compound, symmetry, system, method, remark, formation energy [eV]
In3Al2N5, Imm2, "neutral In interstitial, 30-atom cell, from the pure elements", DFT (LDA), doubtful: it includes the strain energy of another functional's geometry, 6.90
MoW2Ta2S10, -, "neutral Ta vacancy defect (site 1 of 2) in a sheet, supercell size: 30 atoms, reference: pure elements", DFT (LDA), doubtful: it includes the strain energy of another functional's geometry, 6.52
AuMgSb, No. 119, "neutral Au vacancy defect, 24-atom supercell at -2% equibiaxial strain parallel to (001), pure elements as reservoirs", PET-OMat-S (machine-learned potential), -, 0.78
PdPt4Ti5, No. 123, "neutral antisite Pd on the Pt sublattice (site 1 of 2), supercell size: 40 atoms, reference: pure elements", r2SCAN+SOC, doubtful: it includes the strain energy of another functional's geometry, 0.78
AlGa4Ag3Ca2, No. 115, "neutral Ca vacancy defect, supercell size: 30 atoms, reference: pure elements", DFT (PBEsol), -, 3.20
Ga2Co2Sr, No. 139, "neutral antisite Co on the Ga sublattice, supercell size: 25 atoms, reference: pure elements", PET-OMat-S (machine-learned potential), -, 1.45
MnFe3Ni4, P2/m, "neutral Ni vacancy (next to 4 Fe, 4 Mn and 4 Ni), 32-atom cell, from the pure elements", MACE-MPA-0 (machine-learned potential), -, 1.87
AlGa2In4As7, No. 160, "neutral In vacancy defect (site 3 of 4), supercell size: 56 atoms, reference: pure elements", hybrid DFT (HSE06), doubtful: it includes the strain energy of another functional's geometry, 3.99
PdZrBa2O6, No. 225, "neutral Zr vacancy defect, supercell size: 40 atoms, reference: pure elements", SevenNet-l3i5 (machine-learned potential), -, 12.88
Nb6O, No. 12, "neutral Nb vacancy defect (site 1 of 2), supercell size: 28 atoms, chemical potential limit: Nb-rich", DFT (r2SCAN), -, 3.29
RhLa2Si3, No. 191, "neutral Rh vacancy defect, supercell size: 24 atoms, reference: pure elements", DFT (r2SCAN), -, 2.24
Pd2V3, No. 139, "neutral C interstitial, supercell size: 25 atoms, reference: pure elements", DFT (PBEsol), -, -0.15
Rh2Y3, No. 148, "neutral N interstitial, supercell size: 30 atoms, reference: pure elements", DFT (r2SCAN), -, -3.06
Ga2Pt2Ca, No. 129, "neutral antisite Pt on the Ca sublattice, supercell size: 30 atoms, reference: pure elements", DFT (r2SCAN), -, 3.03
Nb3Mo3SnGe, R3, "neutral Ge-on-Mo antisite, 32-atom cell, from the pure elements", hybrid DFT (HSE06), doubtful: it includes the strain energy of another functional's geometry, 1.66
BaGeAs2O8, No. 12, "neutral antisite Ge on the As sublattice, supercell size: 36 atoms, reference: pure elements", r2SCAN+D3(BJ), doubtful: it includes the strain energy of another functional's geometry, 1.16
C14 Laves phase BaNa2, No. 194, "neutral Na vacancy defect (site 1 of 2), supercell size: 36 atoms, chemical potential limit: Ba-rich", DFT (r2SCAN), -, 0.61
NiRhMg4, No. 97, "neutral antisite Ni on the Mg sublattice, supercell size: 24 atoms, reference: pure elements", DFT (r2SCAN), -, 1.20
ZnCu2GeS2Te2, No. 42, "neutral antisite Zn on the Te sublattice, supercell size: 32 atoms, reference: pure elements", DFT (r2SCAN), -, 1.49
Sc2NS, P63/mmc, "neutral N-on-S antisite, 32-atom cell, from the pure elements", optB88-vdW, doubtful: it includes the strain energy of another functional's geometry, 1.43
Sn5Se4, No. 14, "neutral Sn vacancy defect (next to 3 Se and 3 Sn), supercell size: 36 atoms, chemical potential limit: Sn-rich", hybrid DFT (HSE06), doubtful: it includes the strain energy of another functional's geometry, 0.80
MoSi3C4, No. 1, "neutral C vacancy defect (site 1 of 4), supercell size: 32 atoms, reference: pure elements", DFT (PBEsol), -, 2.93
Zn2MnO3, No. 9, "neutral H interstitial, supercell size: 36 atoms, reference: pure elements", DFT (r2SCAN), -, 1.42
RuNb2, No. 139, "neutral Nb vacancy defect, supercell size: 27 atoms, chemical potential limit: Ru-rich", DFT (PBEsol), -, 1.86
In9Mg2Sr, No. 123, "neutral antisite In on the Mg sublattice, supercell size: 24 atoms, reference: pure elements", DFT (LDA), doubtful: it includes the strain energy of another functional's geometry, 0.21
Pd4MgBa2Sb3, No. 115, "neutral B interstitial, supercell size: 30 atoms, reference: pure elements", DFT (PBEsol), -, 2.27
SnTiZr2, No. 123, "neutral antisite Ti on the Sn sublattice, supercell size: 32 atoms, reference: pure elements", rMS-RPBEl, doubtful: it includes the strain energy of another functional's geometry, 1.56
Ga4In3AsSb6, No. 1, "neutral Sb vacancy defect (site 2 of 6), supercell size: 28 atoms, reference: pure elements", DFT (r2SCAN), -, 2.51
Zr3Hf4N7, No. 12, "neutral N vacancy defect (site 2 of 4), supercell size: 42 atoms, reference: pure elements", SevenNet-0 (machine-learned potential), -, 3.26
GaIn5N6, No. 3, "neutral H interstitial, supercell size: 24 atoms, reference: pure elements", DFT (r2SCAN), -, 1.09
Ga5Cu6Hf3, No. 12, "neutral Ga vacancy defect (5-fold site), supercell size: 28 atoms, reference: pure elements", MACE-MPA-0 (machine-learned potential), -, 1.77
Sn2Te3, No. 166, "neutral H interstitial, supercell size: 35 atoms, chemical potential limit: Sn-rich", PET-MAD-S 1.6 (machine-learned potential), doubtful: it includes the strain energy of another functional's geometry, 0.79